Formula, System, Theory, Remark, Lower limit of log10 of the uptake rate on Cu(111) over that on SiOCH (150 °C), Lower limit of log10 of the uptake rate on Cu(111) over that on SiOCH (250 °C), Lower limit of log10 of the uptake rate on Cu(111) over that on SiOCH (350 °C), Upper limit of log10 of the uptake rate on Cu(111) over that on SiOCH (150 °C), Upper limit of log10 of the uptake rate on Cu(111) over that on SiOCH (250 °C), Upper limit of log10 of the uptake rate on Cu(111) over that on SiOCH (350 °C)
"bare Cu(111) versus methylated amorphous SiO2 (a model of SiOCH), with 2.8 Si-CH3 and 1.4 OH per nm²", "initial uptake of HfCl4 after the inhibitor bis(dimethylamino)dimethylsilane (100 Pa; a layer with a one-molecule gap in each cell wherever it stays, which leaves SiOCH with none), precursor at 10 Pa", transition-state theory on r²SCAN+rVV10 (no better than guessing on published processes), "this method missed its lab check on sticking probabilities; first steps on ideal surfaces, not a film's selectivity; one patch of a glass that a learned potential made; the limits are for a further step that takes 1 s or no time; the slab may have a lower form; this approach missed its lab check on selectivity", -2.3, -4.2, -5.4, 0.7, 1.4, 1.8